Formula	Space group	Functional	Remark	Result
cubic BPbTi3	Pm-3m, no. 221	PET-OMat-S (machine-learned potential)	-	heat of formation -0.3 eV atom⁻¹
tetragonal Cs2F5Mo	P4/mmm, no. 123	DFT-LDA	not the ground state; without LO-TO splitting	highest phonon wavenumber at q = 0 (without LO–TO splitting) 553 cm⁻¹